DFT results

| Crystal | Symmetry | System | Functional | Result |
|---|---|---|---|---|
| Sr2InSbO6 | P21/c | electrons | HSE06+SOC | S (300 K, doping 1e+18 cm⁻³) -358 μV/K; S (300 K, doping 1e+19 cm⁻³) -172 μV/K; S (300 K, doping 1e+20 cm⁻³) -50 μV/K |
| CaCl$_{2}$·2H$_{2}$O | Pbcn | holes | HSE06+SOC | S (300 K, doping 1e+18 cm⁻³) 785 μV/K; S (300 K, doping 1e+19 cm⁻³) 586 μV/K; S (300 K, doping 1e+20 cm⁻³) 388 μV/K; S (300 K, doping 1e+21 cm⁻³) 190 μV/K |